First-principles data

mBJ run on Ge1 N4 Si1 Zn2 (I-4), indium-on-germanium substitution (In_Ge), 1 in every 4 substituted finished: net spin moment of the cell = 1 μB, largest spin moment on one atom = 0.158 μB
PBEsol run on Sn6Ge12Si29P (P1) finished: theoretical gap between filled and empty levels = 0.000 eV
LDA run on Mg3 S1 Se4 Zn2 (C2) finished: formation energy = -1.0 eV/atom
WC run on Ag2 La4 O1 (I4/mmm), (001) surface, slab thickness = 15.1 Å finished: theoretical band gap = 0.0 eV
r2SCAN+rVV10 run on ScBi2AlO6 (P21/c), Cd substituting for Bi, 1 in 8 (remark: doubtful: it includes the strain energy of another functional's geometry) finished: substitution energy = 1.0 eV
r2SCAN+rVV10 run on K2CoS2 (Ibam), substitutional rubidium on the potassium site, site fraction 1/12 (remark: not the ground state) finished: net spin moment of the cell = 18 μB, largest spin moment on one atom = 2.456 μB
r²SCAN run on C8 Si5 Ti3 (P3m1), phosphorus-on-carbon substitution (P_C) (site 2 of 8), 3.12% P doping finished: net spin moment of the cell = 1 μB, largest spin moment on one atom = 0.172 μB
r2SCAN+rVV10 run on Ca4 Pb1 Te5 (I4/mmm), (100) surface, slab thickness = 9.0 Å finished: electron affinity = 3.2 eV
LDA+U run on A-site-ordered perovskite CaCu3Mn4O12 finished: largest spin moment on one atom = 3.248 μB
BEEF-vdW run on Mo2 Ta3 W3 (P-1), neutral molybdenum on the tantalum site (Mo_Ta) (next to 2 Mo and 6 W), simulation box of 32 atoms finished: density of states within about 0.4 eV of the Fermi level = 0.500 states/eV per atom
optB88-vdW run on MoPt2Si2Ge, (010) film, about 9 Å thick (on the ordered crystal's own axes) finished: work function = 4.5 eV
BEEF-vdW run on Ba5 In2 Sn1 (Fmmm), arsenic-on-tin substitution (As_Sn), 1 in every 4 substituted finished: density of states within about 0.4 eV of the Fermi level = 1.093 states/eV per atom
r2SCAN+rVV10 run on Cl1 O2 Sb1 Sr1 (P2_1/m), (110) surface, slab thickness = 10.5 Å finished: electron affinity = 2.7 eV
PBEsol run on Fe1 Pt1 Sb2 Ti2 (Fdd2), arsenic-on-antimony substitution (As_Sb), 1 in every 8 substituted finished: substitution energy = -0.1 eV
WC run on O6 Sc1 Ta1 Zr1 (P4_2nm), (100) surface, slab thickness = 4.8 Å finished: electron affinity = 3.6 eV
HISS run on N3 Sc2 Zr1, (001) thin film, approx. thickness: 10 Å, orientation: {110} (parent cubic basis) finished: work function = 2.1 eV